MgHgZn2S3Se (Cm, monoclinic)
functional: PBEsol
bulk modulus: 64 GPa

Pt5Cu3 (P4/mmm, tetragonal)
functional: EAM (force field)
bulk modulus: 215 GPa

Mg2Hg2S3Te (R3m, rhombohedral)
functional: PBEsol
bulk modulus: 51 GPa

wurtzite ZnPo
functional: PBEsol
bulk modulus: 43 GPa

Mn6GaSn (P4/mmm)
functional: PBEsol
remark: not the ground state; doubtful
bulk modulus: 141 GPa

Be2CdHgSe4 (I-42m)
functional: PBEsol
bulk modulus: 64 GPa

Zr6CuP2 (P-62m, hexagonal)
functional: HSE06
bulk modulus: 136 GPa

AuSn4P2 (C2/m)
functional: SevenNet-0 (machine-learned potential)
bulk modulus: 53 GPa

InGa3AsBi3 (Amm2), on the lattice of InGa3AsSb3
functional: PBEsol
bulk modulus: 63 GPa

ZrNbSi2Sb2 (P4mm, tetragonal)
functional: PBEsol
bulk modulus: 131 GPa

NaScTe2 (R-3m, rhombohedral)
functional: MACE-MPA-0 (machine-learned potential)
bulk modulus: 30 GPa

RuRhCo4 (C2/m, monoclinic)
functional: SevenNet-l3i5 (machine-learned potential)
bulk modulus: 199 GPa

La3AuO6 (P2/m, monoclinic)
functional: SevenNet-0+D3(BJ) (machine-learned potential)
bulk modulus: 111 GPa

Cd3Hg2S4Se (I-4m2)
functional: PET-OMat-S (machine-learned potential)
bulk modulus: 50 GPa

Sc2Ti2BiSb (Cmcm, orthorhombic)
functional: PBEsol
bulk modulus: 94 GPa

Sc4PtAuAg6 (I4mm, tetragonal)
functional: PET-OMat-S (machine-learned potential)
bulk modulus: 95 GPa